Computed values

PET-OMat-S (machine-learned potential) run on Ni3Co2Fe5 in P2/m, (110) surface plane, film 8.5 angstroms in thickness finished: surface energy = 2.46 J/m²
LAK run on ordered AlP0.5Sb0.5 in R3m, (11-20) surface plane, film 16.6 angstroms in thickness (remark: doubtful: it includes the strain energy of another functional's geometry) finished: surface energy = 0.62 J/m²
DFT (PBEsol) run on TaTiC2 in P4/mmm, (110) surface, 6.6 Å film finished: surface energy = 1.77 J/m²
revPBE run on AgAu in R-3m, (11-20) surface plane, film 4.4 angstroms in thickness (remark: doubtful: it includes the strain energy of another functional's geometry) finished: surface energy = 0.73 J/m²
PET-OMat-S+D3(BJ) (machine-learned potential) run on GaAlN2 in Cm, (010) surface, 4.8 Å film finished: surface energy = 2.44 J/m²
PBE+D3(BJ) run on LaBiOSe2 in P4/nmm, (100) surface, 8.2 Å film finished: surface energy = 0.68 J/m²
PW91 run on InGaTe2 in R-3m, (11-20) surface, 8.3 Å film finished: surface energy = 0.21 J/m²
DFT (PBEsol) run on ferroelectric LiTaO3 in R3c, (11-20) surface, 7.7 Å film finished: surface energy = 1.45 J/m²
LDA (VWN) run on Ag3LiCl4 in C2/m, (100) surface plane, film 6.4 angstroms in thickness (remark: doubtful: it includes the strain energy of another functional's geometry) finished: surface energy = 0.28 J/m²
PET-OMat-S (machine-learned potential) run on ottemannite Sn2S3 in Pnma, (010) surface plane, film 3.8 angstroms in thickness finished: surface energy = 0.11 J/m²
r2SCAN meta-GGA run on CuAlTe2 in R-3m, (11-20) surface, 4.0 Å film (remark: doubtful: it includes the strain energy of another functional's geometry) finished: surface energy = 0.04 J/m²
DFT (PBEsol) run on PdPt5Ge3 in Amm2, (010) surface, 11.8 Å film finished: surface energy = 1.59 J/m²